MACE-MPA-0 (machine-learned potential) gives TaSi7C8 in R3m a shear modulus (VRH average) of 119.5 GPa, a modulus of elasticity (Hill average) of 300.4 GPa, an elastic tensor component C11 of 391.1 GPa, an elastic tensor component C12 of 127.9 GPa, an elastic tensor component C13 of 93.97 GPa and an elastic tensor component C33 of 441.6 GPa.
DFT-PBEsol gives CaSrO4 in I422, tetragonal (+1.5% axial strain in the [001] direction) a mean lateral strain ε_lat of -0.199 %.
DFT-r2SCAN predicts that HfSn3O8 in Pmmm, orthorhombic (at p = 3 GPa) has a calculated lowest direct bandgap of 1.697 eV.
DFT-r2SCAN gives Mo4FeSe8 in F-43m, cubic a density of states N(E) averaged over approximately EF ± 0.4 eV of 0.498 states/eV per atom, a spin polarization near EF of -34.39 % and a maximum site-projected spin moment of 3.616 μB.
r2SCAN+D4 gives Mg2CdZn3O6 in P3m1, trigonal a harmonic average of the effective mass of holes over crystal directions of 1.190 mₑ.
DFT-PBEsol predicts that PbMn2SeTe2 in Imm2, orthorhombic has a maximum site-projected spin moment of 4.253 μB.
PET-OMat-S (machine-learned potential) predicts that CrMoN2 in P-3m1, trigonal has a shear modulus (VRH average) of 182.7 GPa, a modulus of elasticity (Hill average) of 447.0 GPa, an elastic tensor component C11 of 408.7 GPa, an elastic tensor component C12 of 101.2 GPa, an elastic tensor component C13 of 224.1 GPa and an elastic tensor component C33 of 652.5 GPa.
DFT-r2SCAN gives RbKH4N2 in Pm (+0.75% uniaxial strain along [100]) (remark: doubtful) a harmonic average of the effective mass of holes over crystal directions of 1.876 mₑ.
MACE-MPA-0+D3(BJ) (machine-learned potential) gives W2S3Se in P-6m2, hexagonal (P-6m2 configuration, 15% heteroatomic pairs) a ΔE relative to the P3m1 configuration of 1.904 meV per atom.
DFT-PBE predicts that a sheet of WSeTe (+1.5% biaxial strain in its plane) (remark: doubtful) has a CBM depth below vacuum of 3.46 eV.
DFT-PBE gives NbWCN in Pmn21 a density of states N(E) averaged over approximately EF ± 0.2 eV of 0.129 states/eV per atom.
DFT-PBE gives Al5NP4 in Imm2, orthorhombic (-1.6% axial strain in the [010] direction) a calculated band gap of 0.65 eV.
DFT-PBE predicts that Li5PS4Cl2 in Amm2, orthorhombic (-0.5% biaxial strain parallel to (001)) has a conduction-band effective mass of 1.25 mₑ.
DFT (LDA) predicts that Hf5ZrN6 in P2/m, monoclinic has a density of states N(E) averaged over approximately EF ± 0.4 eV of 0.291 states/eV per atom.
SevenNet-0 (machine-learned potential) gives LuCdSn in F-43m, cubic (remark: without LO-TO splitting) an ω_max(Γ) of 144 cm-1.
DFT-PBE gives Cs2CuScI6 in Fm-3m a formation energy of -1.23 eV atom⁻¹.